According to r2SCAN with HSE06 band edges, a zirconium dopant on a silicon site in zinc-blende SiC (Δμi = 0 for all elements, relative to the elemental phases) (remark: not checked against measurements) has a defect formation energy E^f for a mid-gap Fermi level of 2.10 eV and a most stable charge state with the Fermi level at midgap of 0.00 e. At the rev-vdW-DF2 level, Cu(cyclo[CCH2CH2CHCHCH2CH2CH])(hfac) adsorbed on Al-terminated θ-CuAl2(001) (hfac: hexafluoroacetylacetonate) (remark: this method missed its lab check; the surface itself rearranges) shows an energy of formation from Cu(s), CH4(g), H2O(g), HF(g) and H2(g) of 14.61 eV. At the transition-state theory on rev-vdW-DF2//r2SCAN+rVV10 (no better than guessing on published processes) level, the initial uptake of bis(ethylcyclopentadienyl)ruthenium after the inhibitor butanal (100 Pa; a layer with a one-molecule gap in each cell wherever it stays) on bare Mo(110) surface versus a methylated amorphous SiO2 surface used to model SiOCH, with 2.8 Si-CH3 and 1.4 OH per nm² (precursor supplied at 10 Pa) (remark: this method missed its lab check on sticking probabilities; first steps on ideal surfaces, not a film's selectivity; one patch of a glass that a learned potential made; the limits are for a further step that takes 1 s or no time; the slab may have a lower form; this approach missed its lab check on selectivity; uptake on Mo(110) may be too high; uptake on SiOCH may be too high) shows a lower limit of log10 of the uptake-rate ratio Mo(110)/SiOCH at 150 °C of -0.7 and an upper bound for the uptake rate on Mo(110) relative to that on SiOCH, as log10, at 150 °C of 2.2. According to ωB97M(2)//PBE0-D3(BJ), the gas-phase reaction SnCl3(NMe2) → SnHCl3 + MeN=CH2 (remark: not checked against measurements) has an enthalpy change of the reaction at 298 K of 101.8 kJ/mol. According to r2SCAN with HSE06 band edges, a zirconium dopant on a beryllium site in wurtzite BeO (P63mc, hexagonal) (remark: an unsure finite-size correction) has a zero-phonon line for hole capture in charge state +1 of 5.19 eV, a dFC (hole capture, initial charge state +1) of 1.13 eV, a mean phonon energy ħω for hole capture at q = +1 of 103 meV, a lower-bound Huang-Rhys factor for capture of a hole by the defect with charge +1 of 10.9, a ΔEb (classical, nonradiative hole capture, q = +1) of 3.66 eV and an emission bandwidth at 300 K for hole capture by a center of charge +1 of 0.82 eV. At the LAK on r2SCAN geometries level, an O atom (bonded to 1 In, 1 Ga and 1 Zn; 2.80 Å from the defect) at an O vacancy (charge 0; the missing O was bonded to 1 In, 1 Ga and 2 Zn; nearest metals In at 1.7 Å, Zn at 1.9 Å, Zn at 2.1 Å, Ga at 2.6 Å and In at 3.3 Å) in amorphous InGaZnO4 (remark: such values missed their lab check; a learned potential made the glass) shows a ¹⁷O quadrupole coupling C_Q (eQV_zz/h) of 5.01 MHz. According to HSE06 on r2SCAN geometries, an O atom (bonded to 4 Zn; 3.96 Å from the defect) at interstitial H (charge +1; as a hydroxyl; nearest metals Zn at 2.2 Å, Zn at 2.6 Å, In at 2.6 Å, In at 2.7 Å and In at 2.8 Å) in a-InGaZnO (In:Ga:Zn = 4:2:3) (remark: such values missed their lab check; a learned potential made the glass) has a ¹⁷O quadrupole coupling C_Q (eQV_zz/h) of -1.88 MHz. According to PBE0-D3(BJ), gaseous TeCl(OH) has a total dipole moment of 2.04 D, an orbital energy of the HOMO of -6.46 eV, a computed ΔE_HOMO-LUMO of 4.20 eV, an E_ZPVE of 38.9 kJ/mol, an entropy at 298 K and standard pressure of 308 J/(mol K) and a harmonic wavenumber of the most intense infrared absorption of 3865 cm-1.